{"compound": "amorphous In-Ga oxide (In:Ga = 1:1)", "system": "O atom (bonded to 3 In and 1 Ga; 3.79 Å from the defect) at interstitial H (charge +1; as a hydroxyl; nearest metals In at 2.5 Å, In at 2.6 Å, In at 2.7 Å, Ga at 2.8 Å and Ga at 2.8 Å)", "method": "HSE06 on r2SCAN geometries", "remark": "such values missed their lab check; a learned potential made the glass; includes a lasting rearrangement of the glass; the sign means little, as η is near 1", "quadrupole coupling C_Q of ¹⁷O [MHz]": -2.18}
{"compound": "In-Ga-O in the amorphous phase (In:Ga at. ratio 1:5)", "system": "O atom (bonded to 3 Ga at 1.87 to 1.99 Å), defect-free, quenched sample 7", "method": "HSE06 on r2SCAN geometries", "remark": "such values missed their lab check; a learned potential made the glass", "quadrupole coupling C_Q of ¹⁷O [MHz]": 3.41}
{"compound": "Ga-Zn-O in the amorphous phase (Ga:Zn at. ratio 2:1)", "system": "O atom (bonded to 2 Ga and 1 Zn; 3.67 Å from the defect) at interstitial H (charge -1; as H on metal; nearest metals Ga at 1.5 Å, Ga at 2.6 Å, Ga at 2.8 Å, Ga at 3.1 Å and Zn at 3.1 Å)", "method": "r2SCAN", "remark": "such values missed their lab check; a learned potential made the glass; usually not the lowest form at this charge; includes a lasting rearrangement of the glass", "quadrupole coupling C_Q of ¹⁷O [MHz]": 5.63, "field-gradient asymmetry η": 0.62}
{"compound": "amorphous InGaZnO_x (In/Ga/Zn molar ratio 2/3/1)", "system": "O atom (bonded to 2 In and 1 Zn at 1.96 to 2.08 Å), defect-free, quenched sample 7", "method": "HSE06 on r2SCAN geometries", "remark": "such values missed their lab check; a learned potential made the glass", "quadrupole coupling C_Q of ¹⁷O [MHz]": 5.00}
{"compound": "amorphous InGaZnO_x (In/Ga/Zn molar ratio 3/2/1)", "system": "O atom (bonded to 1 In, 2 Ga and 1 Zn; 3.26 Å from the defect) at an O vacancy (charge +2; the missing O was bonded to 2 In, 1 Ga and 1 Zn; nearest metals In at 2.4 Å, In at 2.5 Å, Ga at 2.6 Å, Zn at 2.9 Å and Zn at 3.0 Å)", "method": "HSE06 on r2SCAN geometries", "remark": "such values missed their lab check; a learned potential made the glass", "quadrupole coupling C_Q of ¹⁷O [MHz]": 2.13}
{"compound": "In-Zn-O in the amorphous phase (In:Zn at. ratio 1:5)", "system": "O atom (bonded to 1 In and 3 Zn; 3.95 Å from the defect) at an O vacancy (charge 0; the missing O was bonded to 2 In and 2 Zn; nearest metals Zn at 1.7 Å, In at 1.9 Å, In at 2.3 Å, Zn at 2.3 Å and Zn at 2.9 Å)", "method": "r2SCAN", "remark": "such values missed their lab check; a learned potential made the glass; it may ionize in a larger cell", "quadrupole coupling C_Q of ¹⁷O [MHz]": 3.07, "field-gradient asymmetry η": 0.86}
{"compound": "glassy Ga2O3", "system": "O atom (bonded to 3 Ga; 2.99 Å from the defect) at an O vacancy (charge +2; the missing O was bonded to 4 Ga; nearest metals Ga at 2.0 Å, Ga at 2.1 Å, Ga at 2.5 Å, Ga at 2.7 Å and Ga at 3.1 Å)", "method": "r2SCAN", "remark": "such values missed their lab check; a learned potential made the glass", "quadrupole coupling C_Q of ¹⁷O [MHz]": 5.84, "field-gradient asymmetry η": 0.19}
{"compound": "In-Ga-O in the amorphous phase (In:Ga at. ratio 2:1)", "system": "O atom (bonded to 3 In and 1 Ga; 2.72 Å from the defect) at interstitial H (charge -1; as H on metal; nearest metals Ga at 1.6 Å, In at 2.1 Å, Ga at 3.0 Å, Ga at 3.1 Å and Ga at 3.4 Å)", "method": "LAK on r2SCAN geometries", "remark": "such values missed their lab check; a learned potential made the glass; usually not the lowest form at this charge; the sign means little, as η is near 1", "quadrupole coupling C_Q of ¹⁷O [MHz]": 1.74}